rhombohedral Li$_3$NaN (space group R3m); r2SCAN+rVV10; formation energy per atom -0.26 eV per atom